First-principles data

crystal  system  theory  remark  core-level C 1s binding energy (from the vacuum level of the adsorbate-free surface, calibrated to one measured line) [eV]
amorphous SiO2 with 4.1 OH groups/nm²  C atom (in a molecule with no bond to the surface; bonded to H, 2 C and Ru; one of 4 alike) of intact adsorbed tricarbonyl(1,3-cyclohexadiene)ruthenium, surface concentration Γ = 0.69 nm⁻²  r2SCAN ΔSCF on r2SCAN+rVV10 geometries  its lab check passed, but had no case like this; one small patch, and a learned potential made the glass; the surface is metastable, as it has a lower form  289.79